{"formula": "Mg₃Au₂Ag", "sg": "P4/mmm, #123", "xc": "PBEsol", "average DOS within approximately ±0.2 eV of the Fermi level [states/eV per atom]": 0.286, "modulus of rigidity (Hill average) [GPa]": 34.11, "modulus of elasticity (Hill average) [GPa]": 90.24, "C11 [GPa]": 106.0, "C12 [GPa]": 75.16, "C13 [GPa]": 74.72}
{"formula": "ordered SrS₀.₂₅Se₀.₇₅", "sg": "Cmmm, #65", "xc": "PET-OMat-S (machine-learned potential)", "remark": "without LO-TO splitting", "highest-frequency Γ mode without LO–TO splitting [1/cm]": 187}
{"formula": "NiPtAl₂", "sg": "P4/mmm, #123", "xc": "MACE-MPA-0 (machine-learned potential)", "remark": "without LO-TO splitting", "highest-frequency Γ mode without LO–TO splitting [1/cm]": 326}
{"formula": "Ta₅Ru", "sg": "C2/m, #12", "xc": "BEEF-vdW", "average DOS within approximately ±0.2 eV of the Fermi level [states/eV per atom]": 0.729}
{"formula": "HfZn2", "sg": "P-3m1", "xc": "r²SCAN+SOC", "calculated Eg [eV]": 0.00, "observed": "HfZn2 (cubic Laves, MgCu2 type, Fd-3m): band gap = 0 eV (a metal, no gap)"}
{"formula": "Bi3SbSe6", "sg": "R3m", "xc": "r²SCAN+D3(BJ)+SOC", "enthalpy of formation [eV/atom]": -0.32}
{"formula": "CaLaAgTe3", "sg": "P21/m", "xc": "HISS+SOC", "calculated Eg [eV]": 1.28}
{"formula": "AcCuF6", "sg": "C2/m", "case": "at 10 GPa", "xc": "PBEsol+SOC", "largest atomic spin magnetic moment [μB]": 1.068, "largest absolute orbital contribution to an atom's magnetic moment [μB]": 0.093}
{"formula": "La₂Ag₂SiAl", "sg": "P3m1, #156", "xc": "optB88-vdW", "average DOS within approximately ±0.2 eV of the Fermi level [states/eV per atom]": 0.634}
{"formula": "NbIr2Cu", "sg": "I4/mmm", "xc": "PBEsol", "enthalpy of formation [eV/atom]": -0.36}
{"formula": "Ca₂La₂IrRu₃Sn₄", "sg": "Fmm2, #42", "xc": "r²SCAN+rVV10+SOC", "mean atomic volume [Å³ per atom]": 24.0}
{"formula": "W₂TaMo₃", "sg": "P4mm, #99", "case": "fixed Ti₂TaMo₃ cell", "xc": "LDA", "average DOS within approximately ±0.2 eV of the Fermi level [states/eV per atom]": 0.492}
{"formula": "SrH₂PbO₂Cl₂", "sg": "Cm, #8", "xc": "HSE03", "remark": "doubtful", "electron effective mass [m_e]": 0.84}
{"formula": "Y₂Sc₂Sn₂N", "sg": "I4/mmm, #139", "xc": "PBEsol", "lowest optical phonon frequency at Γ (imaginary shown as negative) [1/cm]": 83.76, "ρph(300 K) in the ab plane [uOhm cm]": 67.35, "300 K lattice-scattering resistivity along c [uOhm cm]": 86.12, "electron-phonon coupling constant λ": 0.351, "300 K electron mean free path [nm]": 3.210}
{"formula": "RbMgSb", "sg": "P4/nmm, #129", "xc": "rSCAN", "calculated direct gap Eg,dir [eV]": 1.520}
{"formula": "AgCuZn2", "sg": "I4/mmm", "xc": "PBEsol", "calculated Eg [eV]": 0.00}
{"formula": "gamma-CuBr", "sg": "F-43m", "case": "at 1.5 GPa", "xc": "DD-r²SCANH", "calculated Eg [eV]": 1.85, "observed": "CuBr (F-43m) at ambient pressure: band gap = 3.08 eV"}
{"formula": "Na2LiVS2Se2", "sg": "P2", "xc": "r²SCAN", "enthalpy of formation [eV/atom]": -1.15}
{"formula": "NbGa", "sg": "Cmcm, #63", "xc": "LDA", "enthalpy of formation [eV/atom]": -0.39}
{"formula": "Ga₂SnTe", "sg": "I4̄2d, #122", "xc": "B1WC", "calculated Eg [eV]": 0.77}
{"formula": "PtNiSi₂", "sg": "Pmc2₁, #26", "xc": "PBEsol", "electron-phonon coupling constant λ": 0.257, "300 K electron mean free path [nm]": 10.75}
{"formula": "YNbO₄", "sg": "Cmmm, #65", "xc": "SCAN+rVV10", "electron effective mass [m_e]": 0.88}
{"formula": "In₇Sn₂", "sg": "P3̄1m, #162", "case": "-0.8% biaxial strain parallel to (112̄0)", "xc": "r²SCAN", "remark": "doubtful", "average DOS within approximately ±0.2 eV of the Fermi level [states/eV per atom]": 0.439}
{"formula": "CsCaAs", "sg": "P4/nmm, #129", "xc": "SevenNet-l3i5 (machine-learned potential)", "mean atomic volume [Å³ per atom]": 39.0}